compound & case & method & remark & result \\
\hline
polar orthorhombic (Pca21) Hf0.5Zr0.5O2 with Ti on 12.5% of the cation sites & (111) film at -2% biaxial strain, one quasi-random Hf14Zr14Ti4O64 cell, uniform polarization reversal with the polar and spacer layers swapping roles & DFT-LDA & not checked against measurements & switching barrier 47.5 meV per formula unit; energy of the reversed state relative to the start, with the dopants left in place -0.5 meV per formula unit; spontaneous polarization (half the charge switched along c) 63.0 μC/cm² \\
wet-etch reaction in which aqueous F⁻ breaks the Si-Si bond of silicon modeled as a SiF$_3$-SiH$_2$OH cluster & 3 further explicit waters, etchant at 1 mol/L, associative path & PBE0-D3(BJ)/SMD//B3LYP-D4 & this method missed its lab check; the change with temperature is unreliable & log10 of the Eyring rate per bond in s⁻¹ (80 °C, 1 mol/L of etchant) -0.8 \\